## In2Au2Ag (P-3m1)
PBEsol results
bulk modulus: 93 GPa

## lithium rhodium selenide (LiRhSe$_{2}$) (R3m)
PBEsol results
bulk modulus: 60 GPa

## Na$_{3}$SH (Pm$\bar{3}$m)
PBEsol results
bulk modulus: 31 GPa

## ZrTi2Pt3Si3 (P3m1)
PET-OMat-S (machine-learned potential) results
bulk modulus: 157 GPa

## intermetallic RhPt$_{2}$Pd (P4/mmm)
PBEsol results
bulk modulus: 267 GPa

## V4CP2N (P-3m1)
PBEsol results
bulk modulus: 246 GPa

## titanium platinum silicide (Ti$_{3}$Pt$_{2}$Si) (P4/mmm)
optB88-vdW results
bulk modulus: 175 GPa

## intermetallic SrZnGa (P6$_{3}$/mmc)
PET-OMat-S (machine-learned potential) results
bulk modulus: 35 GPa

## Mg4SSe2Te (R3m)
PBEsol results
bulk modulus: 46 GPa

## intermetallic BaAu (P6$_{3}$/mmc)
HSE06 results
bulk modulus: 33 GPa

## Al$_{4}$CdAs$_{4}$S (R3m)
PET-MAD-S 1.6 (machine-learned potential) results
bulk modulus: 66 GPa

## tin silicide (Sn$_{7}$Si$_{3}$) (R3m)
r2SCAN results
bulk modulus: 52 GPa